Calculated properties

We ran PET-OMAD-S (machine-learned potential) on fluorite-type silicon dioxide (space group Fm-3m) and found that its total-energy difference E − E_P41212 is 1126 meV per atom.